amorphous InGaZnO4 with 6.9 OH per nm², surface Zn atom (bonded to 3 O, and to I of the adsorbate; 0.8 Å below the adsorbate-free surface's top heavy atom) beside reacted SiH2I2 (split into SiH2 (on O), I (on Zn) and I (on In)), coverage 0.86 per nm²; r²SCAN ΔSCF on r²SCAN+rVV10 geometries (remark: its lab check passed, but had no case like this; one small patch, and a learned potential made the glass; the surface is metastable, as it has a lower form; its calibration, in a metal, may not carry over; other products may be lower); zinc 2p3/2 ionisation energy referred to the adsorbate-free surface's vacuum level after calibration against a single measured line: 1026.36 eV
hydroxylated wurtzite ZnO(10-10), with 3.0 terminal OH, 3.0 bridging OH and 3.0 H2O per nm²; HSE06 ΔSCF on r²SCAN+rVV10 geometries (remark: its calibration, in a metal, may not carry over); EB(Zn 2p3/2) (interior site ~6 Å deep, E_vac = 0, calibrated to one experimental line): 1025.85 eV